Calculations on Ti on Si's site with added H near the interface of nitrided SiO2 on the polar faces of 4H-SiC (interface 1, nitrided SiO$_2$ against the Si face ((0001)) of 4H-SiC, 3.1 Å into the 4H-SiC) with HSE06 hybrid DFT (remark: one site in one model; its depth differs with its charge; this method missed its lab check) yield an isotropic C$\bar{1}$3 hyperfine coupling of the atom with the most spin at charge state 0 of 88.0 MHz.